compound; symmetry; system; expt.; method; remark; result
Ca₄La₆IrPd₃₉Al₁₀; Pmm2; -; -; r2SCAN; -; "density 9.27 g/cm³; energy above competing phases 23 meV/atom; cohesive energy 4.74 eV/atom; states at Fermi level 0.27 per eV per atom"
Li₃Au; Fm3̄m; -; -; r2SCAN; -; net moment 0.00 μB/atom
Lu15Co16Ni17; R-3m; -; -; r2SCAN; the magnetic order is undecided; net moment 0.44 μB/atom
B1 strontium monotelluride; -; no spin; -; r2SCAN+rVV10; -; volume 37.0 Å³/atom
InGaAs2; Pna21; -; -; r2SCAN; -; bulk modulus 64 GPa
C14 MoBe₂; -; -; density 6.058 g/cm³ (X-ray density); r2SCAN; -; "density 6.09 g/cm³; energy above competing phases -108 meV/atom; cohesive energy 4.74 eV/atom; states at Fermi level 0.31 per eV per atom"
vanadium(II) sulfide (VS); P6₃/mmc; -; -; r2SCAN+rVV10; -; "shear modulus 68 GPa; Young's modulus 167 GPa"
KHf4Nb2N9; P2/m; (001) surface; -; r2SCAN; may be polar; surface energy 0.99 J/m2
CaHf₂ZrN₄; P2/m; (111) slab; -; r2SCAN; -; surface energy 1.40 J/m2
V₅Mn₂Ru; P4/mmm; (211) slab; -; r2SCAN; -; surface energy 2.85 J/m2
YGe₁₅Si₂; P3̄m1; -; -; PBEsol; -; "shear modulus 43 GPa; Young's modulus 107 GPa"
W24Mo3TcGeAs; P4mm; (001) surface; -; r2SCAN; -; surface energy 0.60 J/m2
Li₅Si₂; R3̄m; (0001) slab; -; r2SCAN; on (0001), N next to Li, H to Li and Si; "barrier to splitting gaseous NH3 in r2SCAN 0.17 eV; barrier to splitting adsorbed NH3 in r2SCAN 0.85 eV; transition-state energy for splitting NH3 in r2SCAN 0.17 eV; energy of NH3's fragments side by side in r2SCAN -0.89 eV"
NaBiNiWO₆; P2₁; -; -; r2SCANh; -; computed band gap 3.45 eV
nitrate of potash (KNO₃); R3̄c; (101̄7) slab; -; r2SCAN+rVV10; -; surface energy 0.20 J/m2
Rb₂Ti(IO₃)₆; R3̄; -; -; r2SCAN; -; electronic permittivity by r2SCAN 4.08
PtCuZn₂; I4/mmm; -; -; r2SCAN; -; "density 12.08 g/cm³; energy above competing phases -16 meV/atom; cohesive energy 3.54 eV/atom; states at Fermi level 0.27 per eV per atom"
Nd₂NiGeO₆; P2₁/c; -; -; r2SCAN; 4f moments left out; net moment 0.00 μB/atom
GaClF₂; P42₁2; -; -; HSE06+D3; -; net moment 0.00 μB/atom
TlNdSe₂; R3̄m; -; -; HSE06+D3; 4f levels left out; "computed least direct gap 2.39 eV; computed band gap with spin-orbit coupling 1.42 eV"
Bi₂TeO₆; P2₁2₁2₁; (012) slab; -; r2SCAN; perhaps lowered by a distortion; surface energy 0.51 J/m2
Ti₄Sn₁₄IrSbO₄₀; P1̄; -; -; r2SCANh; -; energy of formation -2.08 eV/atom
Mg2HfTiO6; R3; -; -; r2SCAN+U; -; "density 5.70 g/cm³; energy above competing phases 58 meV/atom"
MgSnP2; I-42d; (001) surface; -; r2SCAN+rVV10; -; surface energy 0.98 J/m2
Al4BiSb3; I-42m; -; -; r2SCAN; -; computed band gap 1.28 eV
TiVMnFe; F4̄3m; (111) slab; -; r2SCAN; -; surface energy 2.25 J/m2
Na₂MgGeO₄; I4̄; (100) slab; -; r2SCAN; -; adsorption energy of whole H2 in r2SCAN -0.20 eV
Li12Cu5MgAl15Se7S25; P1; -; -; r2SCAN; -; "shear modulus 25 GPa; Young's modulus 64 GPa"
Gd₁₆Ga₈O₃₅; P1; -; -; r2SCAN; -; bulk modulus 127 GPa
HfNiAs; R3m; compare: structure; -; RPBE against the same structure relaxed again; -; energy in RPBE above the lower structure in its try's report 67 meV per atom
MnPd₄I; I4/mmm; (001) slab; -; RPBE; -; adsorption energy of H by RPBE -0.09 eV
Cd2Pa2O7; Fd-3m; -; -; r2SCAN+rVV10; -; computed band gap 1.79 eV